Calculated properties

Li2CdI4 in P-42m, +1.2% biaxial strain in the (001) plane
functional: PBEsol
atomic volume: 35.7 Å³ per atom

WMo2S2Se4 in Cm, -1.2% uniaxial strain along [010]
functional: optB88-vdW
atomic volume: 20.2 Å³ per atom